r²SCAN gives Ar at a vacancy trap on the Si sublattice of cubic ruthenium monosilicide in Pm-3m (remark: not checked against measurements; the small cell strains the interstitial, raising its energy) a log₁₀ c<sub>v</sub> for 50% Ar trapping at 100 °C (c<sub>v</sub> in vacancies per host atom) of -83.7, a log₁₀ c<sub>v</sub> for 50% Ar trapping at 400 °C (c<sub>v</sub> in vacancies per host atom) of -45.9 and a log₁₀ c<sub>v</sub> for 50% Ar trapping at 800 °C (c<sub>v</sub> in vacancies per host atom) of -28.4.

RPBE on rescaled r²SCAN geometries predicts that Ar at a vacancy trap on the Si sublattice of orthorhombic titanium monosilicide in Pnma (remark: not checked against measurements; the small cell strains the interstitial, raising its energy) has a log₁₀ c<sub>v</sub> for 50% Ar trapping at 100 °C (c<sub>v</sub> in vacancies per host atom) of -73.3, a log₁₀ c<sub>v</sub> for 50% Ar trapping at 400 °C (c<sub>v</sub> in vacancies per host atom) of -40.9 and a log₁₀ c<sub>v</sub> for 50% Ar trapping at 800 °C (c<sub>v</sub> in vacancies per host atom) of -25.9.